Calculated properties

r2SCAN+rVV10 predicts that Be8Se9 [Cm] has a net magnetic moment μ of 0.00 μB/atom.
SCAN predicts that ThCr2Si2-type BaRu2As2 [I4/mmm] has a net magnetic moment μ of 0.00 μB/atom.
r²SCAN gives LaNbNi₂Si₂ [P6̄m2, no. 187] a net magnetic moment μ of 0.00 μB/atom.
r2SCAN+rVV10 gives Sc15N17 [P4/nmm] a net magnetic moment μ of 0.00 μB/atom.
r²SCAN gives HoCu₄Al [Cmmm, no. 65] (remark: 4f moments left out) a net magnetic moment μ of 0.00 μB/atom.
HSE06 gives BiMn7O12 [C2/m] (remark: the magnetic order is undecided) a net magnetic moment μ of 1.40 μB/atom.
r²SCAN gives Mo₅TcGe₆Si₆ [P2/c, no. 13] a net magnetic moment μ of 0.00 μB/atom.
r²SCAN gives Li3BaCaPN4 [P-1] a net magnetic moment μ of 0.00 μB/atom.